First-principles data

r²SCAN gives Si substituting for Ru at the coincidence interface of RuAl(110) with Ti-terminated TiN(111) (one solute atom per 1.64 nm², matched at 13:21 surface cells, rotated by 11.3°, TiN strained by 1.7% and -1.2%) (remark: not checked against measurements; an idealized interface, with no sites tried inside the TiN; the conductor would break within itself first) a free-surface segregation energy E$_{seg}$^FS (solute on the TiN fracture surface, referenced to a substitutional site in bulk RuAl, negative if bound) of -0.41 eV.